Relaxed structures from a DFT study of Zn on Si's site next to interstitial Si in Si (Fd-3m)

They can include metastable forms and reference structures, such as a clean host or a free molecule. Learned potentials proposed many of the starting structures, and made any amorphous part.

A periodic cell (Si216Zn), relaxed in HSE06:
217
Lattice="16.3327 0 0 0 0 16.3327 0 -16.3327 0" pbc="T T T"
Si 0.681 -15.653 0.682
Si 6.13 -15.653 0.686
Si 11.566 -15.653 0.682
Si 3.405 -12.931 0.682
Si 8.842 -12.93 0.686
Si 14.29 -12.93 0.682
Si 0.68 -10.205 0.682
Si 6.124 -10.208 0.68
Si 11.568 -10.207 0.683
Si 3.403 -7.486 0.68
Si 8.847 -7.486 0.681
Si 14.291 -7.481 0.686
Si 0.681 -4.769 0.686
Si 6.125 -4.764 0.681
Si 11.569 -4.764 0.68
Si 3.404 -2.043 0.683
Si 8.847 -2.042 0.68
Si 14.291 -2.045 0.682
Si 4.766 -14.292 2.042
Si 10.205 -14.292 2.042
Si 15.652 -14.292 2.042
Si 2.042 -11.569 2.04
Si 7.486 -11.568 2.042
Si 12.929 -11.569 2.043
Si 4.764 -8.847 2.04
Si 10.207 -8.847 2.043
Si 15.652 -8.845 2.042
Si 2.043 -6.125 2.042
Si 7.486 -6.125 2.042
Si 12.929 -6.125 2.042
Si 4.764 -3.404 2.043
Si 10.207 -3.404 2.04
Si 15.652 -3.406 2.042
Si 2.042 -0.682 2.043
Si 7.486 -0.682 2.042
Si 12.929 -0.682 2.04
Si 3.405 -15.653 3.401
Si 8.842 -15.653 3.398
Si 14.29 -15.653 3.401
Si 0.681 -12.93 3.401
Si 6.13 -12.93 3.398
Si 11.566 -12.931 3.401
Si 3.404 -10.207 3.4
Si 8.847 -10.208 3.403
Si 14.291 -10.205 3.401
Si 0.681 -7.481 3.398
Si 6.125 -7.486 3.403
Si 11.569 -7.486 3.403
Si 3.403 -4.764 3.403
Si 8.847 -4.764 3.403
Si 14.291 -4.769 3.398
Si 0.68 -2.045 3.401
Si 6.124 -2.042 3.403
Si 11.568 -2.043 3.4
Si 2.045 -14.289 4.759
Si 7.486 -14.292 4.761
Si 12.926 -14.294 4.759
Si 4.775 -11.567 4.753
Si 10.208 -11.57 4.764
Si 15.654 -11.566 4.759
Si 2.044 -8.836 4.753
Si 7.487 -8.847 4.763
Si 12.93 -8.848 4.764
Si 4.764 -6.124 4.763
Si 10.207 -6.127 4.763
Si 15.652 -6.125 4.761
Si 2.041 -3.403 4.764
Si 7.484 -3.404 4.763
Si 12.927 -3.414 4.753
Si 4.763 -0.681 4.764
Si 10.197 -0.684 4.753
Si 15.65 -0.685 4.759
Si 0.686 -15.658 6.11
Si 6.126 -15.653 6.122
Si 11.548 -15.651 6.104
Si 3.424 -12.932 6.104
Si 8.845 -12.931 6.122
Si 14.285 -12.925 6.11
Si 0.679 -10.187 6.104
Si 6.127 -10.207 6.124
Si 11.569 -10.208 6.125
Si 3.404 -7.484 6.124
Si 8.847 -7.486 6.125
Si 14.291 -7.485 6.122
Si 0.68 -4.766 6.122
Si 6.124 -4.764 6.125
Si 11.568 -4.767 6.124
Si 14.292 -2.063 6.104
Si 3.402 -2.042 6.125
Si 8.844 -2.043 6.124
Si 2.103 -11.508 7.424
Si 12.868 -0.743 7.424
Si 4.769 -14.289 7.482
Si 10.203 -14.294 7.482
Si 15.652 -14.292 7.452
Si 7.487 -11.569 7.485
Si 12.93 -11.57 7.486
Si 4.775 -8.836 7.483
Si 10.208 -8.848 7.486
Si 15.654 -8.842 7.482
Si 2.042 -6.124 7.485
Si 7.486 -6.125 7.485
Si 12.929 -6.127 7.485
Si 4.763 -3.403 7.486
Si 10.197 -3.414 7.483
Si 15.65 -3.408 7.482
Si 2.041 -0.681 7.486
Si 7.484 -0.682 7.485
Si 3.417 -15.658 8.841
Si 8.845 -15.653 8.846
Si 14.23 -15.714 8.786
Si 0.741 -12.87 8.786
Si 6.126 -12.93 8.846
Si 11.554 -12.925 8.841
Si 3.424 -10.187 8.848
Si 8.845 -10.205 8.847
Si 14.285 -10.194 8.841
Si 0.681 -7.485 8.846
Si 6.13 -7.481 8.847
Si 11.566 -7.485 8.847
Si 3.405 -4.766 8.847
Si 8.842 -4.769 8.847
Si 14.29 -4.765 8.846
Si 0.686 -2.057 8.841
Si 11.548 -2.063 8.848
Si 6.126 -2.045 8.847
Si 2.075 -14.292 10.208
Si 7.486 -14.292 10.208
Si 12.896 -14.292 10.208
Zn 15.652 -14.292 10.208
Si 4.769 -11.566 10.206
Si 10.203 -11.566 10.21
Si 15.652 -11.536 10.208
Si 2.045 -8.842 10.206
Si 7.486 -8.845 10.208
Si 12.926 -8.842 10.21
Si 4.766 -6.125 10.208
Si 10.205 -6.125 10.208
Si 15.652 -6.125 10.208
Si 2.045 -3.408 10.21
Si 7.486 -3.406 10.208
Si 12.926 -3.408 10.206
Si 4.769 -0.685 10.21
Si 10.203 -0.685 10.206
Si 15.652 -0.715 10.208
Si 0.741 -15.714 11.63
Si 6.126 -15.653 11.57
Si 11.554 -15.658 11.575
Si 3.417 -12.925 11.575
Si 8.845 -12.93 11.57
Si 14.23 -12.87 11.63
Si 0.686 -10.194 11.575
Si 6.126 -10.205 11.569
Si 11.548 -10.187 11.568
Si 3.405 -7.485 11.569
Si 8.842 -7.481 11.569
Si 14.29 -7.485 11.57
Si 0.681 -4.765 11.57
Si 6.13 -4.769 11.569
Si 11.566 -4.766 11.569
Si 3.424 -2.063 11.568
Si 14.285 -2.057 11.575
Si 8.845 -2.045 11.569
Si 4.769 -14.294 12.934
Si 10.203 -14.29 12.934
Si 2.041 -11.57 12.93
Si 7.484 -11.569 12.931
Si 4.763 -8.847 12.93
Si 10.197 -8.836 12.933
Si 15.65 -8.842 12.934
Si 2.042 -6.127 12.931
Si 7.486 -6.125 12.931
Si 12.929 -6.124 12.931
Si 4.774 -3.414 12.933
Si 10.208 -3.403 12.93
Si 15.654 -3.408 12.934
Si 7.487 -0.682 12.931
Si 12.93 -0.681 12.93
Si 15.652 -14.292 12.964
Si 12.868 -11.508 12.992
Si 2.103 -0.743 12.992
Si 3.424 -15.651 14.312
Si 8.845 -15.653 14.294
Si 14.285 -15.658 14.306
Si 0.686 -12.925 14.306
Si 6.126 -12.931 14.294
Si 11.548 -12.932 14.312
Si 3.402 -10.208 14.291
Si 8.844 -10.207 14.292
Si 14.292 -10.187 14.312
Si 0.68 -7.485 14.294
Si 6.124 -7.487 14.291
Si 11.568 -7.484 14.292
Si 3.404 -4.767 14.292
Si 8.847 -4.764 14.291
Si 14.291 -4.766 14.294
Si 0.679 -2.063 14.312
Si 6.127 -2.043 14.292
Si 11.569 -2.042 14.291
Si 2.045 -14.294 15.657
Si 7.486 -14.292 15.655
Si 12.926 -14.29 15.657
Si 4.763 -11.57 15.652
Si 10.197 -11.567 15.663
Si 15.65 -11.566 15.657
Si 2.041 -8.847 15.652
Si 7.484 -8.847 15.653
Si 12.927 -8.836 15.663
Si 4.764 -6.127 15.653
Si 10.207 -6.124 15.653
Si 15.652 -6.125 15.655
Si 2.044 -3.414 15.663
Si 7.487 -3.404 15.653
Si 12.93 -3.403 15.652
Si 4.774 -0.684 15.663
Si 10.208 -0.681 15.652
Si 15.654 -0.685 15.657

A periodic cell (Si216Zn, charge +1, net moment 1 μB), relaxed in HSE06:
217
Lattice="16.3327 0 0 0 0 16.3327 0 -16.3327 0" pbc="T T T"
Si 0.681 -15.653 0.684
Si 6.129 -15.653 0.685
Si 11.566 -15.654 0.683
Si 3.406 -12.929 0.683
Si 8.842 -12.931 0.685
Si 14.29 -12.93 0.684
Si 0.682 -10.205 0.683
Si 6.125 -10.207 0.681
Si 11.567 -10.206 0.684
Si 3.404 -7.486 0.681
Si 8.846 -7.486 0.681
Si 14.291 -7.482 0.685
Si 0.68 -4.769 0.685
Si 6.125 -4.765 0.681
Si 11.568 -4.765 0.681
Si 3.404 -2.044 0.684
Si 8.846 -2.043 0.681
Si 14.289 -2.045 0.683
Si 4.766 -14.292 2.042
Si 10.206 -14.292 2.042
Si 15.652 -14.291 2.042
Si 2.043 -11.568 2.041
Si 7.486 -11.568 2.042
Si 12.928 -11.568 2.042
Si 4.765 -8.846 2.04
Si 10.206 -8.846 2.043
Si 15.652 -8.845 2.042
Si 2.043 -6.125 2.042
Si 7.486 -6.125 2.042
Si 12.928 -6.125 2.042
Si 4.765 -3.404 2.043
Si 10.206 -3.404 2.04
Si 15.652 -3.405 2.042
Si 2.043 -0.682 2.042
Si 7.486 -0.683 2.042
Si 12.928 -0.683 2.041
Si 3.406 -15.654 3.4
Si 8.842 -15.653 3.398
Si 14.29 -15.653 3.399
Si 0.681 -12.93 3.399
Si 6.129 -12.93 3.398
Si 11.566 -12.929 3.4
Si 3.404 -10.207 3.4
Si 8.846 -10.207 3.402
Si 14.289 -10.205 3.4
Si 0.681 -7.482 3.398
Si 6.125 -7.486 3.402
Si 11.568 -7.486 3.402
Si 3.404 -4.765 3.402
Si 8.846 -4.765 3.402
Si 14.291 -4.769 3.398
Si 0.682 -2.045 3.4
Si 6.125 -2.043 3.402
Si 11.567 -2.044 3.4
Si 2.044 -14.289 4.756
Si 7.486 -14.292 4.762
Si 12.927 -14.294 4.756
Si 4.774 -11.565 4.753
Si 10.206 -11.569 4.762
Si 15.654 -11.566 4.756
Si 2.046 -8.837 4.753
Si 7.487 -8.846 4.762
Si 12.93 -8.846 4.762
Si 4.765 -6.124 4.762
Si 10.206 -6.126 4.762
Si 15.652 -6.125 4.762
Si 2.042 -3.404 4.762
Si 7.485 -3.404 4.762
Si 12.925 -3.414 4.753
Si 4.765 -0.681 4.762
Si 10.197 -0.686 4.753
Si 15.65 -0.684 4.756
Si 0.692 -15.664 6.111
Si 6.127 -15.654 6.122
Si 11.549 -15.647 6.104
Si 3.423 -12.936 6.104
Si 8.845 -12.929 6.122
Si 14.279 -12.919 6.111
Si 0.675 -10.188 6.104
Si 6.128 -10.207 6.123
Si 11.565 -10.204 6.12
Si 3.404 -7.483 6.123
Si 8.846 -7.486 6.124
Si 14.29 -7.484 6.122
Si 0.682 -4.766 6.122
Si 6.125 -4.765 6.124
Si 11.567 -4.767 6.123
Si 14.297 -2.063 6.104
Si 3.407 -2.046 6.12
Si 8.844 -2.044 6.123
Si 15.652 -14.292 7.446
Si 2.104 -11.507 7.424
Si 12.868 -0.744 7.423
Si 4.771 -14.289 7.483
Si 10.2 -14.294 7.483
Si 7.487 -11.568 7.484
Si 12.925 -11.564 7.481
Si 4.774 -8.837 7.481
Si 10.206 -8.846 7.485
Si 15.654 -8.84 7.483
Si 2.043 -6.124 7.484
Si 7.486 -6.125 7.484
Si 12.929 -6.126 7.484
Si 4.765 -3.405 7.485
Si 10.197 -3.414 7.481
Si 15.65 -3.411 7.483
Si 2.046 -0.686 7.481
Si 7.485 -0.683 7.484
Si 3.417 -15.664 8.835
Si 8.843 -15.653 8.846
Si 14.227 -15.717 8.783
Si 0.744 -12.867 8.783
Si 6.128 -12.93 8.846
Si 11.555 -12.919 8.835
Si 8.845 -10.205 8.845
Si 14.279 -10.194 8.835
Si 0.681 -7.483 8.846
Si 6.129 -7.482 8.847
Si 11.566 -7.484 8.845
Si 3.406 -4.766 8.845
Si 8.842 -4.769 8.847
Si 14.29 -4.768 8.846
Si 0.692 -2.056 8.835
Si 6.127 -2.045 8.845
Si 3.423 -10.188 8.852
Si 11.548 -2.063 8.853
Si 2.082 -14.291 10.208
Si 7.486 -14.291 10.208
Si 12.89 -14.292 10.208
Zn 15.652 -14.293 10.208
Si 4.771 -11.566 10.206
Si 10.2 -11.566 10.21
Si 15.652 -11.529 10.208
Si 2.045 -8.84 10.206
Si 7.486 -8.845 10.208
Si 12.927 -8.84 10.21
Si 4.766 -6.125 10.208
Si 10.206 -6.125 10.208
Si 15.652 -6.125 10.208
Si 2.044 -3.411 10.21
Si 7.486 -3.405 10.208
Si 12.927 -3.411 10.206
Si 4.771 -0.684 10.21
Si 10.2 -0.684 10.206
Si 15.652 -0.721 10.208
Si 0.745 -15.717 11.633
Si 6.128 -15.653 11.57
Si 11.555 -15.664 11.581
Si 3.417 -12.919 11.581
Si 8.843 -12.93 11.57
Si 14.228 -12.867 11.632
Si 0.692 -10.194 11.581
Si 6.127 -10.205 11.571
Si 11.549 -10.188 11.563
Si 3.406 -7.484 11.571
Si 8.842 -7.482 11.569
Si 14.29 -7.483 11.57
Si 0.681 -4.768 11.57
Si 6.129 -4.769 11.569
Si 11.566 -4.766 11.571
Si 3.423 -2.063 11.563
Si 14.279 -2.056 11.581
Si 8.845 -2.045 11.571
Si 4.771 -14.293 12.933
Si 10.2 -14.289 12.933
Si 2.046 -11.564 12.935
Si 7.485 -11.568 12.932
Si 4.765 -8.846 12.931
Si 10.197 -8.837 12.935
Si 15.65 -8.84 12.933
Si 2.043 -6.126 12.932
Si 7.486 -6.125 12.932
Si 12.928 -6.124 12.932
Si 4.774 -3.414 12.935
Si 10.206 -3.405 12.931
Si 15.654 -3.411 12.933
Si 7.487 -0.683 12.932
Si 12.925 -0.686 12.935
Si 15.652 -14.292 12.97
Si 12.868 -11.507 12.992
Si 2.104 -0.744 12.993
Si 8.845 -15.654 14.294
Si 14.28 -15.664 14.305
Si 3.423 -15.647 14.312
Si 0.692 -12.919 14.305
Si 6.127 -12.929 14.294
Si 11.548 -12.936 14.312
Si 3.407 -10.204 14.296
Si 8.844 -10.207 14.293
Si 14.297 -10.188 14.312
Si 0.682 -7.484 14.294
Si 6.125 -7.486 14.292
Si 11.567 -7.483 14.293
Si 3.404 -4.767 14.293
Si 8.846 -4.765 14.292
Si 14.289 -4.766 14.294
Si 0.675 -2.063 14.312
Si 6.128 -2.044 14.293
Si 11.564 -2.046 14.296
Si 2.044 -14.294 15.66
Si 7.486 -14.292 15.654
Si 12.927 -14.29 15.66
Si 4.765 -11.569 15.654
Si 10.197 -11.565 15.663
Si 15.65 -11.566 15.66
Si 2.042 -8.846 15.654
Si 7.484 -8.846 15.654
Si 12.925 -8.837 15.663
Si 4.765 -6.126 15.654
Si 10.206 -6.124 15.654
Si 15.652 -6.125 15.654
Si 2.046 -3.414 15.663
Si 7.487 -3.404 15.654
Si 12.929 -3.404 15.654
Si 4.774 -0.686 15.663
Si 10.206 -0.681 15.654
Si 15.654 -0.684 15.66

A periodic cell (Si216Zn, charge +2), relaxed in HSE06:
217
Lattice="16.3327 0 0 0 0 16.3327 0 -16.3327 0" pbc="T T T"
Si 0.681 -15.652 0.68
Si 6.126 -15.652 0.68
Si 11.568 -15.652 0.68
Si 3.405 -12.928 0.681
Si 8.847 -12.928 0.68
Si 14.289 -12.928 0.68
Si 0.681 -10.206 0.68
Si 6.127 -10.206 0.681
Si 11.567 -10.206 0.679
Si 3.405 -7.486 0.68
Si 8.847 -7.486 0.68
Si 14.289 -7.486 0.681
Si 0.681 -4.765 0.68
Si 6.127 -4.766 0.679
Si 11.567 -4.766 0.681
Si 3.405 -2.044 0.68
Si 8.847 -2.044 0.681
Si 14.289 -2.044 0.681
Si 4.767 -14.288 2.039
Si 10.204 -14.291 2.038
Si 15.651 -14.29 2.036
Si 2.045 -11.565 2.039
Si 7.487 -11.567 2.04
Si 12.928 -11.567 2.038
Si 4.766 -8.845 2.04
Si 10.207 -8.846 2.041
Si 15.653 -8.843 2.038
Si 2.041 -6.128 2.038
Si 7.487 -6.125 2.041
Si 12.928 -6.126 2.04
Si 4.766 -3.405 2.038
Si 10.206 -3.404 2.04
Si 15.649 -3.406 2.038
Si 2.043 -0.681 2.036
Si 7.489 -0.68 2.038
Si 12.927 -0.684 2.039
Si 3.404 -15.654 3.392
Si 8.847 -15.652 3.401
Si 14.29 -15.65 3.392
Si 0.679 -12.928 3.392
Si 6.128 -12.929 3.399
Si 11.559 -12.923 3.393
Si 3.404 -10.204 3.399
Si 8.846 -10.206 3.4
Si 14.285 -10.198 3.393
Si 0.681 -7.486 3.401
Si 6.127 -7.487 3.4
Si 11.567 -7.485 3.4
Si 3.409 -4.773 3.393
Si 8.848 -4.766 3.4
Si 14.29 -4.767 3.399
Si 0.682 -2.043 3.392
Si 6.134 -2.048 3.393
Si 11.566 -2.042 3.399
Si 2.06 -14.273 4.75
Si 12.91 -14.302 4.744
Si 15.663 -11.549 4.744
Si 2.031 -3.422 4.744
Si 4.783 -0.669 4.744
Si 15.634 -0.698 4.75
Si 7.489 -14.287 4.76
Si 4.773 -11.559 4.754
Si 10.204 -11.567 4.761
Si 2.045 -8.844 4.76
Si 7.487 -8.845 4.762
Si 12.928 -8.843 4.761
Si 4.766 -6.128 4.761
Si 10.207 -6.126 4.762
Si 15.649 -6.128 4.76
Si 7.489 -3.405 4.761
Si 12.921 -3.412 4.754
Si 10.205 -0.684 4.76
Si 0.681 -15.652 6.078
Si 6.135 -15.654 6.123
Si 11.559 -15.65 6.123
Si 3.413 -12.919 6.114
Si 8.847 -12.928 6.122
Si 14.228 -12.867 6.062
Si 0.679 -10.198 6.123
Si 6.128 -10.205 6.124
Si 11.559 -10.198 6.118
Si 3.405 -7.486 6.122
Si 8.847 -7.486 6.122
Si 14.289 -7.485 6.122
Si 0.682 -4.774 6.123
Si 6.134 -4.773 6.118
Si 11.566 -4.767 6.123
Si 3.465 -2.105 6.062
Si 14.281 -2.052 6.114
Si 8.847 -2.044 6.122
Si 15.588 -14.227 7.421
Si 2.106 -0.744 7.421
Si 4.778 -14.273 7.467
Si 10.202 -14.29 7.485
Si 2.06 -11.555 7.467
Si 7.489 -11.565 7.482
Si 12.91 -11.549 7.497
Si 4.767 -8.844 7.482
Si 10.204 -8.843 7.486
Si 15.651 -8.841 7.485
Si 2.042 -6.13 7.485
Si 7.49 -6.128 7.486
Si 12.927 -6.127 7.482
Si 4.784 -3.422 7.497
Si 10.205 -3.406 7.482
Si 15.634 -3.416 7.467
Si 7.492 -0.681 7.485
Si 12.916 -0.699 7.467
Zn 0.679 -15.653 8.848
Si 3.45 -15.652 8.847
Si 8.847 -15.652 8.847
Si 14.244 -15.652 8.847
Si 0.681 -12.883 8.846
Si 6.135 -12.928 8.849
Si 11.559 -12.928 8.845
Si 3.404 -10.198 8.849
Si 8.847 -10.206 8.847
Si 14.29 -10.198 8.845
Si 0.681 -7.486 8.847
Si 6.126 -7.486 8.847
Si 11.568 -7.486 8.847
Si 3.404 -4.774 8.845
Si 8.847 -4.765 8.847
Si 14.29 -4.774 8.849
Si 0.68 -2.088 8.847
Si 6.135 -2.043 8.845
Si 11.559 -2.043 8.849
Si 7.492 -14.29 10.209
Si 12.917 -14.273 10.226
Si 10.205 -11.565 10.211
Si 15.634 -11.555 10.226
Si 4.783 -11.549 10.197
Si 2.042 -8.841 10.209
Si 7.489 -8.843 10.207
Si 12.927 -8.844 10.211
Si 4.767 -6.128 10.211
Si 10.204 -6.128 10.207
Si 15.651 -6.13 10.209
Si 2.06 -3.416 10.226
Si 7.489 -3.406 10.211
Si 12.91 -3.422 10.197
Si 4.778 -0.698 10.226
Si 10.202 -0.681 10.209
Si 2.106 -14.226 10.272
Si 15.587 -0.746 10.273
Si 0.681 -15.652 11.616
Si 6.135 -15.65 11.57
Si 11.559 -15.654 11.57
Si 3.466 -12.867 11.632
Si 8.847 -12.928 11.571
Si 14.281 -12.919 11.579
Si 0.682 -10.198 11.57
Si 6.134 -10.198 11.575
Si 11.566 -10.204 11.57
Si 3.405 -7.485 11.571
Si 8.847 -7.486 11.571
Si 14.289 -7.486 11.571
Si 0.679 -4.773 11.57
Si 6.128 -4.767 11.57
Si 11.559 -4.773 11.576
Si 3.413 -2.052 11.579
Si 14.227 -2.105 11.633
Si 8.847 -2.044 11.571
Si 4.784 -14.302 12.95
Si 10.205 -14.287 12.933
Si 15.634 -14.273 12.943
Si 7.489 -11.567 12.932
Si 12.921 -11.559 12.939
Si 2.031 -11.549 12.95
Si 4.766 -8.843 12.932
Si 10.207 -8.845 12.932
Si 15.649 -8.844 12.933
Si 2.045 -6.127 12.933
Si 7.487 -6.126 12.932
Si 12.928 -6.128 12.932
Si 4.773 -3.412 12.939
Si 10.204 -3.405 12.932
Si 15.663 -3.422 12.95
Si 2.06 -0.698 12.943
Si 7.489 -0.684 12.933
Si 12.91 -0.669 12.95
Si 3.404 -15.65 14.301
Si 8.847 -15.652 14.292
Si 14.29 -15.654 14.301
Si 0.682 -12.928 14.301
Si 6.134 -12.923 14.301
Si 11.566 -12.929 14.294
Si 3.409 -10.198 14.301
Si 8.848 -10.206 14.293
Si 14.29 -10.204 14.294
Si 0.681 -7.486 14.292
Si 6.127 -7.485 14.293
Si 11.567 -7.487 14.293
Si 3.404 -4.767 14.294
Si 8.846 -4.766 14.293
Si 14.285 -4.773 14.301
Si 0.679 -2.043 14.301
Si 6.128 -2.042 14.294
Si 11.559 -2.048 14.301
Si 2.043 -14.29 15.658
Si 7.49 -14.291 15.656
Si 12.927 -14.287 15.655
Si 4.766 -11.567 15.656
Si 10.207 -11.567 15.653
Si 15.649 -11.565 15.655
Si 2.041 -8.843 15.656
Si 7.487 -8.846 15.653
Si 12.928 -8.845 15.654
Si 4.766 -6.126 15.653
Si 10.207 -6.125 15.653
Si 15.653 -6.128 15.656
Si 2.045 -3.406 15.655
Si 7.487 -3.404 15.654
Si 12.928 -3.405 15.656
Si 4.767 -0.684 15.655
Si 10.204 -0.68 15.656
Si 15.652 -0.681 15.658

A periodic cell (Si216Zn, charge +2), relaxed in HSE06:
217
Lattice="16.3327 0 0 0 0 16.3327 0 -16.3327 0" pbc="T T T"
Si 0.682 -15.653 0.686
Si 6.129 -15.652 0.684
Si 11.566 -15.656 0.683
Si 3.406 -12.927 0.683
Si 8.844 -12.931 0.684
Si 14.29 -12.929 0.686
Si 0.684 -10.205 0.683
Si 6.127 -10.206 0.682
Si 11.567 -10.206 0.684
Si 3.405 -7.484 0.682
Si 8.846 -7.485 0.681
Si 14.292 -7.482 0.684
Si 0.68 -4.768 0.684
Si 6.126 -4.765 0.681
Si 11.567 -4.765 0.682
Si 3.405 -2.044 0.684
Si 8.846 -2.044 0.682
Si 14.288 -2.045 0.683
Si 4.765 -14.291 2.041
Si 10.207 -14.291 2.041
Si 15.652 -14.291 2.041
Si 2.044 -11.567 2.041
Si 7.486 -11.567 2.041
Si 12.928 -11.567 2.042
Si 4.766 -8.845 2.04
Si 10.206 -8.845 2.042
Si 15.652 -8.846 2.041
Si 2.044 -6.125 2.041
Si 7.486 -6.125 2.041
Si 12.928 -6.125 2.041
Si 4.766 -3.405 2.042
Si 10.206 -3.405 2.04
Si 15.652 -3.404 2.041
Si 2.044 -0.683 2.041
Si 7.486 -0.683 2.041
Si 12.928 -0.683 2.041
Si 3.406 -15.656 3.399
Si 8.844 -15.652 3.399
Si 14.291 -15.653 3.397
Si 0.682 -12.929 3.397
Si 6.129 -12.931 3.398
Si 11.566 -12.927 3.399
Si 3.405 -10.206 3.399
Si 8.846 -10.206 3.401
Si 14.288 -10.205 3.399
Si 0.68 -7.482 3.399
Si 6.126 -7.485 3.401
Si 11.567 -7.484 3.401
Si 3.405 -4.765 3.401
Si 8.846 -4.765 3.401
Si 14.292 -4.768 3.398
Si 0.684 -2.045 3.4
Si 6.126 -2.044 3.401
Si 11.567 -2.044 3.399
Si 2.043 -14.289 4.753
Si 7.486 -14.291 4.762
Si 12.929 -14.293 4.753
Si 4.774 -11.563 4.754
Si 10.205 -11.568 4.76
Si 15.654 -11.567 4.753
Si 2.049 -8.838 4.754
Si 7.487 -8.845 4.761
Si 12.929 -8.844 4.76
Si 4.766 -6.124 4.761
Si 10.206 -6.126 4.761
Si 15.652 -6.125 4.762
Si 2.043 -3.406 4.76
Si 7.485 -3.405 4.761
Si 12.924 -3.413 4.754
Si 4.767 -0.682 4.76
Si 10.199 -0.687 4.754
Si 15.651 -0.682 4.753
Si 0.699 -15.67 6.111
Si 6.128 -15.656 6.121
Si 11.55 -15.641 6.105
Si 3.423 -12.941 6.104
Si 8.844 -12.927 6.121
Si 14.273 -12.912 6.111
Si 0.67 -10.189 6.105
Si 6.129 -10.206 6.122
Si 11.56 -10.198 6.115
Si 3.405 -7.482 6.122
Si 8.845 -7.484 6.122
Si 14.288 -7.483 6.121
Si 0.684 -4.767 6.121
Si 6.126 -4.765 6.122
Si 11.567 -4.768 6.122
Si 3.412 -2.051 6.115
Si 14.302 -2.062 6.104
Si 8.844 -2.044 6.122
Si 15.652 -14.291 7.439
Si 2.105 -11.506 7.422
Si 12.867 -0.745 7.422
Si 4.774 -14.289 7.484
Si 10.198 -14.293 7.484
Si 7.486 -11.567 7.483
Si 12.92 -11.558 7.475
Si 4.773 -8.838 7.479
Si 10.205 -8.844 7.484
Si 15.654 -8.837 7.484
Si 2.044 -6.125 7.483
Si 7.486 -6.125 7.483
Si 12.928 -6.125 7.483
Si 4.767 -3.406 7.484
Si 10.199 -3.412 7.479
Si 15.651 -3.413 7.484
Si 2.052 -0.691 7.475
Si 7.486 -0.683 7.483
Si 3.416 -15.67 8.829
Si 8.841 -15.653 8.846
Si 14.226 -15.717 8.782
Si 0.745 -12.865 8.782
Si 6.131 -12.929 8.846
Si 11.555 -12.912 8.828
Si 8.844 -10.205 8.843
Si 14.273 -10.194 8.828
Si 0.682 -7.48 8.846
Si 6.128 -7.482 8.847
Si 11.566 -7.483 8.843
Si 3.406 -4.767 8.843
Si 8.843 -4.768 8.847
Si 14.29 -4.769 8.846
Si 0.699 -2.055 8.829
Si 6.128 -2.045 8.843
Si 3.423 -10.189 8.857
Si 11.549 -2.062 8.857
Si 2.088 -14.291 10.208
Si 7.486 -14.291 10.208
Si 12.883 -14.291 10.207
Zn 15.653 -14.292 10.207
Si 4.774 -11.567 10.206
Si 10.198 -11.567 10.209
Si 15.652 -11.522 10.207
Si 2.043 -8.837 10.206
Si 7.486 -8.846 10.208
Si 12.928 -8.837 10.209
Si 4.765 -6.125 10.208
Si 10.207 -6.125 10.208
Si 15.652 -6.125 10.208
Si 2.043 -3.413 10.209
Si 7.486 -3.404 10.208
Si 12.929 -3.413 10.206
Si 4.774 -0.682 10.209
Si 10.198 -0.682 10.206
Si 15.652 -0.727 10.208
Si 0.746 -15.717 11.634
Si 6.131 -15.653 11.569
Si 11.555 -15.67 11.587
Si 3.416 -12.912 11.587
Si 8.841 -12.929 11.569
Si 14.227 -12.866 11.632
Si 0.699 -10.194 11.587
Si 6.128 -10.205 11.572
Si 11.55 -10.189 11.558
Si 3.406 -7.483 11.572
Si 8.844 -7.483 11.568
Si 14.29 -7.48 11.569
Si 0.681 -4.769 11.569
Si 6.129 -4.768 11.568
Si 11.566 -4.767 11.572
Si 3.423 -2.062 11.558
Si 14.273 -2.055 11.587
Si 8.844 -2.045 11.572
Si 4.774 -14.293 12.931
Si 10.198 -14.289 12.931
Si 2.052 -11.558 12.94
Si 7.486 -11.567 12.932
Si 4.767 -8.844 12.931
Si 10.199 -8.838 12.936
Si 15.651 -8.837 12.931
Si 2.044 -6.125 12.932
Si 7.486 -6.125 12.932
Si 12.928 -6.125 12.932
Si 4.774 -3.413 12.936
Si 10.205 -3.406 12.931
Si 15.654 -3.413 12.931
Si 7.486 -0.683 12.932
Si 12.92 -0.691 12.94
Si 15.653 -14.292 12.977
Si 12.868 -11.507 12.993
Si 2.106 -0.745 12.993
Si 8.844 -15.656 14.294
Si 14.273 -15.67 14.305
Si 3.423 -15.641 14.31
Si 0.699 -12.912 14.305
Si 6.128 -12.927 14.294
Si 11.549 -12.941 14.31
Si 3.412 -10.198 14.3
Si 8.843 -10.206 14.293
Si 14.302 -10.189 14.31
Si 0.684 -7.483 14.294
Si 6.126 -7.484 14.293
Si 11.567 -7.482 14.293
Si 3.405 -4.767 14.293
Si 8.846 -4.765 14.293
Si 14.288 -4.767 14.294
Si 0.67 -2.062 14.311
Si 11.56 -2.051 14.3
Si 6.129 -2.044 14.293
Si 2.043 -14.293 15.662
Si 7.486 -14.291 15.653
Si 12.929 -14.289 15.662
Si 4.767 -11.568 15.655
Si 10.199 -11.562 15.661
Si 15.651 -11.567 15.662
Si 2.043 -8.844 15.655
Si 7.485 -8.845 15.654
Si 12.924 -8.838 15.661
Si 4.766 -6.126 15.654
Si 10.206 -6.124 15.654
Si 15.652 -6.125 15.653
Si 2.048 -3.412 15.661
Si 7.487 -3.405 15.654
Si 12.929 -3.406 15.655
Si 4.773 -0.687 15.661
Si 10.205 -0.682 15.655
Si 15.654 -0.682 15.662
